Computed values

rhombohedral ordered Mg₀.₄Cd₀.₆S in R-3m, rhombohedral, (11-20)-oriented surface, 7.5 Å film; LDA (remark: doubtful: it includes the strain energy of another functional's geometry); surface energy: 0.85 J/m²
Cs2RuCl6 in Fm-3m, (110) surface, 3.6 Å film; HSE06; ionization energy: 6.77 eV
monoclinic Zr₄VCN₄ in Cm, monoclinic, point defect Ti_Zr (site 4 of 4), 1 in 12; PET-OMat-S (machine-learned potential); substitution energy: 0.34 eV
Ti11PbAu4 in Cc, middle pair; r²SCAN (remark: doubtful); interaction energy of the pair (negative for attraction): -0.012 eV
LaYCu2 in Fm-3m, (110) surface, 9.9 Å film; PBEsol; density of states within about 0.2 eV of the Fermi level: 0.906 states/eV per atom
NbIr3 in Pm-3m, Re substituting for Nb, 1 in 8; TASK; density of states within about 0.4 eV of the Fermi level: 0.406 states/eV per atom
tetragonal CuAl₂Se₄ in I-42m, tetragonal; LDA; density of states within about 0.4 eV of the Fermi level: 0.450 states/eV per atom
YZr2N3 in I4/mmm; HSE06 (remark: doubtful: it includes the strain energy of another functional's geometry); formation energy: -1.82 eV per atom
Sb2OSSe in C2/m; SevenNet-0+D3(BJ) (machine-learned potential); formation energy: -0.67 eV per atom
Ti4CuAl5 in P3m1; vdW-DF2; density of states within about 0.4 eV of the Fermi level: 0.797 states/eV per atom
tetragonal Ti₃MnRh₄ in P4/mmm, tetragonal, neutral point defect Va_Ti (next to 4 Mn, 8 Rh and 2 Ti), 32-atom cell, from the pure elements; PET-OMat-S (machine-learned potential) (remark: not the ground state); formation energy: 2.44 eV
cubic BaBi₃ in Pm-3m, cubic, (111)-oriented surface, 5.8 Å film; r²SCAN; surface energy: 0.29 J/m²
rhombohedral TaTiV₃W in R3m, rhombohedral; PET-OMAD-S (machine-learned potential); volume: 15.1 Å³ per atom
orthorhombic Cs₂RbI₃ in Immm, orthorhombic, (100)-oriented surface, 8.0 Å film; HSE12s; ionization energy: 5.67 eV
rhombohedral CaGa₂As₂O₇ in R32, rhombohedral, neutral point defect Va_As, 36-atom cell, from the pure elements; r²SCAN+D4; formation energy: 7.95 eV
Y2PtAs2 in P63mc; HSE06; calculated band gap: 0.00 eV
monoclinic PtNb₂S₄Se₂ in C2/m, monoclinic, 2D form, 1 layer; LDA; density of states within about 0.2 eV of the Fermi level: 0.193 states/eV per atom
Pt5S3Se6Te in P3m1; SOGGA11; density of states within about 0.4 eV of the Fermi level: 0.277 states/eV per atom
Cr2AuSe4 in Fd-3m, P substituting for Se, 12.5% P; PBEsol; density of states within about 0.4 eV of the Fermi level: 0.452 states/eV per atom; spin polarisation near the Fermi level: 52.52 %; net spin moment of the cell: 9.885 μB; largest spin moment on one atom: 2.714 μB
monoclinic trihafnium tetranitride (Hf₃N₄) in C2/m, monoclinic, point defect Lu_Hf (site 2 of 2), 1 in 12; HSE06 (remark: doubtful); net spin moment of the cell: 0.996 μB
monoclinic ordered CoNiGe₀.₅Si₁.₅ in Pm, monoclinic, neutral point defect Va_Si (next to 4 Co, 2 Ni and 2 Si), 32-atom cell, from the pure elements; PBEsol; formation energy: 3.49 eV
tetragonal MgSc₂InN in P4/mmm, tetragonal, neutral point defect Va_Sc, 30-atom cell, from the pure elements; r²SCAN; formation energy: 3.33 eV
Ni5GaAs in P4/mmm; PBEsol; density of states within about 0.4 eV of the Fermi level: 0.446 states/eV per atom
monoclinic SrTiF₅ in C2/c, monoclinic, neutral point defect Ti_Sr, 28-atom cell; M06-SX; calculated widest gap near the Fermi level: 4.288 eV; calculated gap between filled and empty levels: 2.124 eV; net spin moment of the cell: 6 μB; largest spin moment on one atom: 1.701 μB
tetragonal Sr₃Sc₂Cu₂O₅Se₂ in I4/mmm, tetragonal, neutral point defect Va_Cu, 28-atom cell, from the pure elements; r²SCAN+D3(BJ)-ATM; formation energy: 0.21 eV
Ca2Pd6Sb in C2/m, (100) surface, 4.7 Å film; PBEsol (remark: doubtful); density of states within about 0.2 eV of the Fermi level: 0.459 states/eV per atom
tetragonal Cs₂SnCl₂At₂ in I4/mmm, tetragonal, (100)-oriented surface, 13.9 Å film; r²SCAN; ionization energy: 4.79 eV
monoclinic CuAu₂Te₄ in C2/m, monoclinic, (110)-oriented surface, 7.9 Å film; AM05; density of states within about 0.2 eV of the Fermi level: 0.395 states/eV per atom
Ti3MnCo4 in Im-3m; PET-OMat-S (machine-learned potential); bulk modulus: 150 GPa
tetragonal Ba₂Nb₅O₉ in P4/mmm, tetragonal; AM05; density of states within about 0.4 eV of the Fermi level: 0.200 states/eV per atom
trigonal Pt₂Ag in P-3m1, trigonal, (11-20)-oriented surface, 12.4 Å film; HSE06; density of states within about 0.2 eV of the Fermi level: 0.706 states/eV per atom
trigonal GdAl₂Si₂ in P-3m1, trigonal, (11-20)-oriented surface, 4.2 Å film; r²SCAN; calculated band gap: 0.00 eV